First-principles data

tetragonal FePd2Pt5 [#139] was studied in DFT-r2SCAN, where its K0 equals 232 GPa.
cubic Ba4Ta3VO12 [#229] was studied in r2SCAN+U, where its lightness in the CIE L*a*b* color space equals 40, its CIE a* equals 41, its b* coordinate in CIELAB colour space equals 12 and its chroma C* equals 43.
FeGeOTe [P212121] was studied in DFT-r2SCAN, where its largest on-site spin moment (sphere-integrated) equals 3.03 μ_B, its mean spin-splitting energy over the uppermost 1 eV of the occupied bands equals 0.025 eV, its mean spin-splitting energy over the first 1 eV of the unoccupied bands equals 0.027 eV and its ΔE (lowest non-altermagnetic order minus lowest altermagnetic order) equals 21 meV per magnetic atom.
Within DFT-r2SCAN, tetragonal LaZnGa2Al [#119] is found to have a Zn NQCC (absolute value) of 9.70 MHz, a highest-frequency Zn NQR line of 2.91 MHz, a Ga-site Vzz of 2.01 ×10²¹ V/m², an asymmetry parameter of the electric field gradient at Ga of 0.44, a Ga NQCC (absolute value) of 8.31 MHz and a highest-frequency Ga NQR line of 4.28 MHz.
Within DFT-r2SCAN, orthorhombic EuCu2 [#74] is found to have an orbital-resolved DOS at EF for Eu 5d (eV⁻¹ per Eu atom) of 0.57, an orbital-resolved DOS at EF for Eu 4f (eV⁻¹ per Eu atom) of 0.45 and an orbital-resolved DOS at EF for Cu 3d (eV⁻¹ per Cu atom) of 0.058.
tetragonal TlCu4Se3 [#123] was studied in DFT-r2SCAN, where its real permittivity ε′ at 633 nm equals 10 and its ε″(633 nm) equals 7.8.
Within DFT-r2SCAN, monoclinic Ba2RhZn [#11] is found to have a Fermi-level density of states of 0.51 per eV per atom.
Within DFT-r2SCAN, orthorhombic Na2TlIrF8 [#65] is found to have a formation energy per atom of -2.2 eV per atom.
monoclinic Ag5MnCl12 [#12] was studied in r2SCAN+rVV10, where its number of electrons in occupied 4d states per Ag atom equals 9.7, its Ag 4d-band center vs. EF (occupied states) equals -2.74 eV, its number of electrons in occupied 3d states per Mn atom equals 5.1, its Mn 3d-band center vs. EF (occupied states) equals -4.13 eV, its number of electrons in occupied 3p states per Cl atom equals 5.4 and its Cl 3p-band center vs. EF (occupied states) equals -2.85 eV.
Within DFT-r2SCAN, monoclinic ScHf3S6 [#12] is found to have a stiffness matrix element C44 of 60.1 GPa, a stiffness matrix element C55 of 62.9 GPa, a stiffness matrix element C66 of 56.7 GPa, a stiffness matrix element C15 of -15.6 GPa, a stiffness matrix element C25 of 19.5 GPa and a stiffness matrix element C35 of 0.6 GPa.
monoclinic ordered Sn0.75Ge0.25Se [#13] was studied in r2SCAN+rVV10, where its V/N equals 26 A^3/atom.
Within r2SCAN shifted to the HSE06 gap+SOC, trigonal Cs3BiV2O8 [#164] is found to have an ordinary refractive index at 589 nm of 2.05 and a refractive index n in the crystallographic c direction at λ = 589 nm of 2.03.